First-principles data

We ran r²SCAN+U on KCoMn₂O₆ in C2/m and found that its modulus of rigidity is 61 GPa and its Young's modulus (Y) is 156 GPa.

When Li4CaLaInTe2 in P4/nmm is calculated with r2SCAN meta-GGA, the mean atomic volume is 27 Å³/atom.

We ran r2SCAN meta-GGA on Ba2SiSb4 in Cm and found that its phonon MFP at 50% of cumulative κ_L at 300 K from the Boltzmann transport equation with r2SCAN is 9.9 nm and its four-phonon scattering fraction for heat-carrying modes at 300 K from the Boltzmann transport equation with r2SCAN is 8.5 %.

We ran r2SCAN meta-GGA on Ti₂MoCu (001) in P4/mmm and found that its surface energy per unit area is 1.9 J m⁻².